FeIn3Mg (Pm-3m) by HSE06 hybrid DFT (remark: not the ground state; doubtful) => calculated band gap 0.00 eV